Task: estimate the r2SCAN meta-GGA result for cubic GaCoRhHf in F-43m, #216 (remark: doubtful: it includes the strain energy of another functional's geometry).
Answer: formation energy -0.72 eV per atom